DFT results

compound & symmetry & theory & remark & result \\
\hline
ErAuSn & P63mc & PBE & 4f moments left out & net magnetic moment μ 0.0 μB per atom \\
NaAgF4 & I4/mcm & r2SCAN & - & ΔE$_f$ -1.9 eV per atom \\
Co$_5$O$_8$ & Imm2 & r2SCAN+U & - & average volume per atom 10 A^3/atom \\
Li$_3$AuO$_2$ & Ibam & DD-r2SCANH with spin-orbit coupling & - & calculated bandgap energy 2.3 eV \\